amorphous HfO2 film surface with an areal OH density of 6.7/nm², reaction O-H* + Hf(NEtMe)4 → O-Hf(NEtMe)3* + HNEtMe (Hf(NEtMe)4 = tetrakis(ethylmethylamido)hafnium) at a full inhibitor layer of trimethoxy(propyl)silane (bound by Si(nPr)(OMe)3 + H* → SiC5H13O2* + CH4O; 2.5 per nm²), less one molecule per cell,, 1.19 nm² supercell, gas pressure 10 Pa | transition-state theory on r2SCAN+rVV10 (remark: not checked against measurements; crowded by its periodic images; one patch of a glass that a learned potential made; with estimated vibrations) | log10 of the site-normalized net reaction rate in s⁻¹ at 150 °C, with competing channels neglected: -10.4 | log10 of the site-normalized net reaction rate in s⁻¹ at 250 °C, with competing channels neglected: -9.6 | log10 of the site-normalized net reaction rate in s⁻¹ at 350 °C, with competing channels neglected: -9.1
one Co atom on a freestanding ML h-BN membrane with a double-vacancy (DV) defect, adsorption site, 70-atom periodic sheet | r2SCAN+rVV10 | highest occupied level relative to vacuum on the atom side: -5.39 eV | absolute LUMO level on the vacuum scale, atom side: -3.83 eV
amorphous Ga-Zn-O with Ga:Zn = 5:1, metal atom (of those within 4 Å) whose 1s level changes most at interstitial H (charge +1) | LAK on r2SCAN geometries (remark: such values missed their lab check; a learned potential made the glass; some sites include a lasting rearrangement of the glass) | mean absolute ⁶⁷Zn quadrupolar coupling constant C_Q over 4 sites where that atom is Zn: 30.9 MHz | ⁶⁷Zn C_Q magnitude (min of 4 Zn sites): 13.8 MHz | maximum magnitude of the ⁶⁷Zn quadrupolar coupling constant C_Q over 4 sites where that atom is Zn: 46.7 MHz | site-to-site variation in the absolute ⁶⁷Zn quadrupole coupling constant C_Q (1σ, 4 zinc sites): 17.0 MHz | ⁷¹Ga nuclear quadrupole coupling constant C_Q (mean absolute value, 4 sites with Ga in that position): 16.1 MHz | absolute ⁷¹Ga C_Q (lowest of 4 sites where that metal is Ga): 10.2 MHz
Si-I, Al on a lattice site neighboring Au on a lattice site (Al_Si–Au_Si), charge +1, spin 1/2, about Cs symmetry, nucleus: Au with 3 Si at 2.42 to 2.45 Å and 1 Al at 2.56 Å, part of the defect, 2.42 Å from the atom with the most spin | HSE06 hybrid DFT (remark: transition-metal guests' couplings missed their lab check) | ¹⁹⁷Au Fermi contact term a_iso: -43.0 MHz | axial hyperfine constant b of the ¹⁹⁷Au nucleus (where A∥ = a + 2b): 16.3 MHz
luzonite Ga0.75Al0.25As [No. 215], Zn atom occupying an Al lattice site (Zn_Al), ordered alloy, under the most favorable growth conditions for the defect, Δμ_Zn = -0.22 eV and Δμ_Al = -1.03 eV relative to the elemental phases | r2SCAN with HSE06 band edges (remark: not checked against measurements) | E_f(q = -1, E_F = E_VBM): 0.68 eV | formation energy (E_F = E_g/2): -0.16 eV
a-InGaZnO4 (cooling rate 270 K/ps), Ga atom (bonded to 4 O; 3.14 Å from the defect) at interstitial H (charge +1; as a hydroxyl; nearest metals Zn at 2.6 Å, Zn at 2.6 Å, Zn at 2.7 Å, In at 2.9 Å and Ga at 3.1 Å) | r2SCAN meta-GGA (remark: such values missed their lab check; a learned potential made the glass) | ⁷¹Ga quadrupole coupling constant (C_Q): -23.8 MHz | η (EFG): 0.25
anatase TiO2 [No. 141], Mg interstitial defect (Mg_i), lowest-energy state along the hop path | DFT (PBEsol) (remark: not checked against measurements) | Ω_rel for q = +2 with E_F at the valence-band maximum: 7.4 Å³ | relaxation volume of the defect with charge +2, electron chemical potential at the CBM: 4.9 Å³
the reaction Mo((CH3)3CN)2(N(CH3)2)2* → Mo((CH3)3CN)2(CH3NCH2)(N(CH3)2)* + H* on Mo(110) precovered with 11.4 Si per nm², 1.75 nm² cell | harmonic transition-state theory on rev-vdW-DF2 (remark: this method missed its lab check on clean surfaces' barriers; the surface itself rearranges; the barrier may be too high, as the path starts above the reactants' lowest state; may be too fast, as any rise to the separated fragments isn't counted) | decadic logarithm of the forward rate coefficient in s⁻¹ at 200 °C: 3.0 | decadic logarithm of the forward rate coefficient in s⁻¹ at 300 °C: 4.9 | decadic logarithm of the forward rate coefficient in s⁻¹ at 400 °C: 6.2
alpha-quartz SiO2 [No. 154], Ga diffusing interstitially, path: the lowest for long-range travel along one line, charge +1 | HSE06 hybrid DFT (remark: not checked against measurements) | lowest principal value of the elastic dipole difference, saddle point minus orientation-averaged ground state (positive = expansive): -3.2 eV | middle eigenvalue of ΔP = P_saddle − ⟨P_ground state⟩, with ⟨ ⟩ the average over orientations (positive for lattice expansion): 0.4 eV | largest principal value of the saddle-point elastic dipole tensor relative to the orientationally averaged ground-state dipole tensor (positive for lattice expansion): 2.8 eV
gas-phase reaction ZnMe(StBu) → ZnMe + StBu | a collision-limit estimate on ωB97M-V//PBE0-D3(BJ) (remark: not checked against measurements) | log10 of an upper bound on the high-pressure rate constant in s⁻¹ at 200 °C: -19.5 | log10 of an upper bound on the high-pressure rate constant in s⁻¹ at 300 °C: -12.9 | log10 of an upper bound on the high-pressure rate constant in s⁻¹ at 400 °C: -8.3
cubic NiAl [No. 221], random distribution of Ni on the Al sublattice, Al-site fraction 12%, overall site fraction 6.1/100 | DFT (PBEsol) | D_calc: 6.45 g/cc | ΔV/V_0 vs. the defect-free crystal with equal site count (uncertainty ≥ 0.5 percentage points): -1.2 %
aqueous Si-Ge oxidation by CH3CO3H (SiGe cluster model: SiHF2-GeH3), 3 additional explicit water molecules, 1 M etchant, stepwise oxidation | PBE0-D3(BJ)/SMD//B3LYP-D4 (remark: this method missed its lab check; the change with temperature is unreliable; ωB97M-V's barriers for Ge and SiGe are far above those from measured etch rates) | log10 of the per-bond transition state theory rate in s⁻¹ at 80 °C in 1 M etchant: 5.4
CH3N* on tetragonal MoSi2(110) (Mo/Si termination) | rev-vdW-DF2 (remark: this method missed its lab check) | ΔE_f (vs. CH4(g), NH3(g), H2(g)): -0.12 eV
monoclinic ZrO2(-111), hydroxylated (4.5 bridging OH per nm²), tricarbonyl(1,3-cyclohexadiene)ruthenium adsorbed, 1.33 nm² supercell | transition-state theory on rev-vdW-DF2//r2SCAN+rVV10 (remark: not checked against measurements) | Arrhenius activation energy E_a,des for desorption of the intact molecule, T = 250 °C: 0.55 eV | log10 of the molecular desorption rate constant in s⁻¹ at 150 °C: 11.7 | log10 of the molecular desorption rate constant in s⁻¹ at 250 °C: 13.0
gaseous MgCl(OSiMe3), name: chloro(trimethylsiloxo)magnesium | binary-encounter-Bethe (BEB) theory on Hartree-Fock orbitals with an ωB97M-V threshold (remark: not checked against measurements) | total ionisation cross section σ_ion for 10 eV electrons: 0.0496 Å² | total ionisation cross section σ_ion for 12 eV electrons: 0.583 Å² | total ionisation cross section σ_ion for 15 eV electrons: 2.41 Å² | total ionisation cross section σ_ion for 20 eV electrons: 7.07 Å² | total ionisation cross section σ_ion for 30 eV electrons: 13.2 Å² | total ionisation cross section σ_ion for 50 eV electrons: 18.1 Å²
hydrogenated a-SiC containing 42 atom % H (Si40C44H60 supercell), reaction Si-Si + H2O → Si-OH + H-Si of one molecule with one Si-Si bond, at one 2.4 Å Si–Si bond selected for a low-lying TS, attacked centre linked to 3 C and 1 Si, leaving centre to 3 C and 1 Si with its back bonds at 96°, 101° and 118° to that bond | PBE0-D3(BJ) on r2SCAN+rVV10 geometries (remark: the glass is a bond-switching model) | calculated Γ-point band gap of the cell before the molecule is introduced: 4.32 eV | calculated Γ-point electronic gap of the cell in the initial state (molecule in place, not yet reacted): 4.32 eV | calculated band gap E_g at Γ for the transition structure: 4.37 eV | calculated product-state energy gap of the cell at the Gamma point: 4.33 eV